Si-terminated fluorite CoSi2(111) / 4 atomic planes of hcp Ti(0001) / Si-terminated fluorite CoSi2(111) junction, bottom layer first, near-coincidence cell with 7, 12 and 7 surface unit cells, strain no more than 1.5%, twist angles between neighbouring crystals' close-packed directions θ<sub>1</sub> = 11°, θ<sub>2</sub> = 11°, parallel lead orientations (no twin) by PBEsol + Landauer transport (remark: the same calculation in r2SCAN missed its lab check on sharp joins of pure metals; an idealized interface; a layer is distorted or partly rebuilt; its magnetic state is unsure) -> resistance-area product 3.44 fΩ m², electron reflection coefficient R (mean) 74.0 %, Landauer–Büttiker conductance per unit area 0.2149 ×10¹⁵ S/m²
hydroxylated TiO<sub>2</sub> (anatase) (001), 4.7 terminal OH/nm^2, reaction O-H* + SiH2(NEt2)2 → O-SiH2(NEt2)* + HNEt2 (first ligand exchange), 1.28 nm² surface cell by r2SCAN+rVV10 (remark: not checked against measurements) -> reaction energy ΔE, separated reactants → separated products -1.09 eV, reaction energy from separated reactants to adsorbed products, before desorption -1.55 eV, energy cost of desorbing the gaseous product from the surface 0.46 eV
the reaction Si2H6* → 2 SiH3* on Si-terminated NbSi2(10-12) precovered with 7.8 CH3O per nm², 1.53 nm² cell by harmonic transition-state theory on optB88-vdW//rev-vdW-DF2 (remark: the same calculation in rev-vdW-DF2 missed its lab check on clean surfaces' barriers; the surface itself rearranges; the barrier may be too low, as DFT didn't follow the whole path) -> log10 of the reactive sticking coefficient at 300 °C, neglecting site blocking by the layer -25.8
3C-SiC (space group F-43m, cubic), Si-site Be (BeSi), 3C polytype, charge -1, spin 1/2, about C3v symmetry, nucleus: C with 3 Si at 1.86 Å, with the most spin by DD-PBE0 on HSE06 geometries -> carbon-13 contact hyperfine coupling 67.5 MHz, dipolar ¹³C hyperfine coupling constant T (A∥ = a<sub>iso</sub> + 2T) 50.6 MHz, spin density integrated over the atom's Voronoi cell 0.551 electrons